Simulation summary

Calculations on Ag2Cu2Al7In (Fmm2) with rev-vdW-DF2 (remark: doubtful: it includes the strain energy of another functional's geometry) yield an E_mix (ref. AgCuIn4 and AgCuAl4, both P4/mmm) of 26.24 meV/atom.
With HSE06 hybrid DFT, we obtain for tetragonal SrAg2S2 (I41/amd) ([110] axis strained uniaxially by -1%) a calculated min. direct gap of 3.024 eV, an E_strained − E_unstrained of 0.260 meV/atom and a longitudinal stress in uniaxial tension (+) or compression (−) of -0.345 GPa.